{"compound": "4H-SiC", "space_group": "P63mc", "system": "S on Si's site next to a vacancy of Si, in the lowest form on its migration path", "method": "DD-r2SCAN", "remark": "a rival form or path lies close; the supercell may bias an open shell's anisotropy; not checked against measurements", "lowest eigenvalue of the elastic dipole tensor in charge state +1, with the Fermi level at the VBM (positive for lattice expansion) [eV]": -32.4, "median eigenvalue of Pij for q = +1 and EF = Ev (positive = lattice expansion) [eV]": -7.8, "maximum eigenvalue of the elastic dipole tensor Pij for q = +1 and EF = E_VBM (positive = expansive) [eV]": 0.6}